First-principles data

Calculations on cuprite-type Ag₂O with PBE yield a frequency of the lowest Γ-point optical mode (negative values denote imaginary frequencies) of 43.51 cm-1.
Calculations on Ba₃SrMn₄O₁₂ [P3̄m1] with HSE06 (remark: not the ground state) yield a magnetic moment of 0.60 μB/atom.
With LDA, we obtain for a nanosheet of GeGa₂Te₄ an average DOS within approximately ±0.2 eV of the Fermi level of 0.226 states/eV per atom.
Calculations on Ba₂MgIrO₆ [Fm3̄m] with PW91 yield a magnetic moment of 0.27 μB/atom.
Calculations on W₂VSi₃ [Cm] with PET-OMAD-S (machine-learned potential) yield a mean atomic volume of 13.8 Å³/atom.
Calculations on Al₃N₂P [P3m1] with PET-OMat-S (machine-learned potential) yield a formation energy per atom of -0.89 eV/atom.
With HSE06@PBE, we obtain for MoSeTe [P63mc] a calculated direct gap Eg,dir of 1.776 eV.
Calculations on Pb₄SnSe₅ [R3̄m] (+1% biaxial strain in the (0001) plane, other dimensions held) with GFN1-xTB (tight binding) yield a strain energy Es of 3.269 meV/atom and an average in-plane normal stress (+ tensile, − compressive) of 2.028 GPa.
With CHGNet 0.3.0+D3(BJ) (machine-learned potential), we obtain for Ba₂SnTiO₆ [P4/mmm] a mean atomic volume of 13.7 Å³/atom.
With PBE, we obtain for CuAu-ordered GaAlAs₂ [P4̄m2] a hole effective mass mh* harmonically averaged over directions of 0.135 m₀.
With PET-OMat-S (machine-learned potential), we obtain for MoRu [P6̄m2] a frequency of the lowest Γ-point optical mode (negative values denote imaginary frequencies) of 120.9 cm-1.
With MACE-MPA-0 (machine-learned potential), we obtain for ZnSiO₃ [Imm2] (+2.4% biaxial strain in the (100) plane) a strain energy Es of 12.33 meV/atom and an average in-plane normal stress (+ tensile, − compressive) of 8.452 GPa.
Calculations on HfSnTe4 [I-4] (-1.2% biaxial strain in the (001) plane) with CHGNet 0.3.0 (machine-learned potential) yield a mean atomic volume of 41.3 Å³/atom.
With PET-MAD-S 1.6 (machine-learned potential), we obtain for YSc₂Ga₂N₅ [R3̄m] a mean atomic volume of 11.1 Å³/atom.
Calculations on LaYAl₂O₆ [R32] (-1% biaxial strain in the (0001) plane) with LAK yield an electron effective mass m* of 1.08 m₀.
Calculations on WMoSe4 [P-6m2] (-1.5% uniaxial strain along [0001]) with PBE+D3(BJ) yield a frequency of the lowest Γ-point optical mode (negative values denote imaginary frequencies) of 31.56 cm-1.
With TPSS, we obtain for W₂Re [Fmmm] (+2% biaxial strain in the (001) plane, other dimensions held) an average DOS within approximately ±0.2 eV of the Fermi level of 0.780 states/eV per atom and a Fermi-surface average of vF of 6.414 10⁵ m/s.
Calculations on half-Heusler TiNiGe with SevenNet-0+D3(BJ) (machine-learned potential) yield a formation energy per atom of -0.69 eV/atom.
Calculations on PtSi [P2₁3] with PBEsol yield an average DOS within approximately ±0.2 eV of the Fermi level of 0.217 states/eV per atom.
With revPBE, we obtain for Hf₃Mo₃C₂N₄ [P3m1] (+0.75% biaxial strain in the (11-20) plane) an average DOS within approximately ±0.4 eV of the Fermi level of 0.403 states/eV per atom.
Calculations on HfTa2Fe [P4/mmm] with PBE yield an average DOS within approximately ±0.2 eV of the Fermi level of 0.821 states/eV per atom, a Fermi-surface average of vF of 3.885 10⁵ m/s, a spin polarisation in the vicinity of the Fermi level of 0.29 % and a maximum site-projected spin moment of 0.849 μ_B.
With SevenNet-l3i5 (machine-learned potential), we obtain for CoAgCu₄ [Pm] a mean atomic volume of 12.8 Å³/atom.
Calculations on GeSi₇ [P4̄3m] (-2.25% biaxial strain in the (001) plane) with PBE yield a strain energy Es of 11.22 meV/atom and an average in-plane normal stress (+ tensile, − compressive) of -3.957 GPa.
Calculations on IrCuAl₂ [P4/mmm] with PET-OMat-S (machine-learned potential) (remark: without LO-TO splitting) yield a maximum zone-center phonon frequency (no LO-TO splitting) of 370 cm-1.